First-principles data

With r2SCAN meta-GGA, we obtain for Ca₂LaYIn₄Si₄ [C2/m] an average nearest-neighbor distance at the 3-coordinate In site of 2.619 Å.
Calculations on InSeS [C2/m] with r2SCAN+D3(BJ) yield an average nearest-neighbor distance at the 3-coordinate In site of 2.633 Å.
Calculations on InHOSe [P2₁/m] with r2SCAN meta-GGA yield an average nearest-neighbor distance at the 3-coordinate In site of 2.310 Å.
Calculations on La₃In₄Ge₂ [C2/m] with r2SCAN meta-GGA yield an average nearest-neighbor distance at the 3-coordinate In site of 2.764 Å.